First-principles data

Task: estimate the HSE06 result for the (110) surface of Ba2ZnIn in Fm-3m (11.6 Å film).
Answer: calculated energy gap 0.00 eV